Simulation summary

Formula; Space group; System; Method; Remark; Smallest-magnitude principal value of the ¹¹B hyperfine tensor [MHz]; Intermediate-magnitude principal value of A(¹¹B) [MHz]; ¹¹B hyperfine tensor eigenvalue of largest magnitude [MHz]; Core polarisation term of the ¹¹B isotropic HFCC [MHz]
h-BN; P63/mmc; C on B's site next to N on B's site, at the measured lattice, charge 0, spin 1/2, about C1 symmetry, nucleus: B with 3 N at 1.45 to 1.47 Å, 2.49 Å from the atom with the most spin; HSE06 hybrid DFT; in a test radical the isotropic part was over 25% off the all-electron value; 8.72; 11.0; 16.8; -2.61